r2SCAN run on Ta₂N (tantalum heminitride) in P3̄m1, free-standing 1.02 nm diameter [0001] nanowire, wire stoichiometry Ta₂₀N₁₀, 30 atoms in the 1D unit cell finished: fraction of bulk bonds broken in the ideal cut (bond cutoff 2.61 Å) = 22 %, share of atoms with fewer nearest neighbours than in the bulk (ideal cut) = 53 %